Simulation summary

Formula & Symmetry & Theory & Result \\
\hline
Ta$_{4}$AlC$_{3}$ MAX phase & - & r²SCAN & tantalum 5d density of states at the Fermi energy per eV per tantalum atom 0.52; aluminum 3p density of states at the Fermi energy per eV per aluminum atom 0.19; carbon 2p density of states at the Fermi energy per eV per carbon atom 0.13 \\
Ca$_{9}$Al$_{4}$ & I4/m & r²SCAN & calcium 3d density of states at the Fermi energy per eV per calcium atom 0.52; aluminum 3p density of states at the Fermi energy per eV per aluminum atom 1.16 \\
Sr$_{7}$Al$_{13}$ & P$\bar{3}$m1 & r²SCAN & strontium 4d density of states at the Fermi energy per eV per strontium atom 0.45; aluminum 3p density of states at the Fermi energy per eV per aluminum atom 0.32 \\
Zr4Co2In3Ga2 & P2/m & r²SCAN & zirconium 4d density of states at the Fermi energy per eV per zirconium atom 0.51; cobalt 3d density of states at the Fermi energy per eV per cobalt atom 0.32; indium 5s density of states at the Fermi energy per eV per indium atom 0.020; indium 5p density of states at the Fermi energy per eV per indium atom 0.22; gallium 4s density of states at the Fermi energy per eV per gallium atom 0.017; gallium 4p density of states at the Fermi energy per eV per gallium atom 0.22 \\
La$_{7}$AsN$_{5}$ & Cmcm & r²SCAN & lanthanum 5d density of states at the Fermi energy per eV per lanthanum atom 0.42; lanthanum 4f density of states at the Fermi energy per eV per lanthanum atom 0.045; arsenic 4s density of states at the Fermi energy per eV per arsenic atom 0.004; arsenic 4p density of states at the Fermi energy per eV per arsenic atom 0.040; nitrogen 2p density of states at the Fermi energy per eV per nitrogen atom 0.033 \\
Ca2CuRhO6 & P21/c & r²SCAN & calcium 3d density of states at the Fermi energy per eV per calcium atom 0.019; copper 3d density of states at the Fermi energy per eV per copper atom 0.23; rhodium 4d density of states at the Fermi energy per eV per rhodium atom 0.63; oxygen 2p density of states at the Fermi energy per eV per oxygen atom 0.15 \\
Sc$_{5}$As$_{2}$Se & Pnma & r²SCAN & scandium 3d density of states at the Fermi energy per eV per scandium atom 0.91; arsenic 4s density of states at the Fermi energy per eV per arsenic atom 0.005; arsenic 4p density of states at the Fermi energy per eV per arsenic atom 0.061; selenium 4p density of states at the Fermi energy per eV per selenium atom 0.042 \\
Cr$_{2}$Ni$_{5}$Ru & Immm & r²SCAN & chromium 3d density of states at the Fermi energy per eV per chromium atom 0.88; nickel 3d density of states at the Fermi energy per eV per nickel atom 0.84; ruthenium 4d density of states at the Fermi energy per eV per ruthenium atom 0.96 \\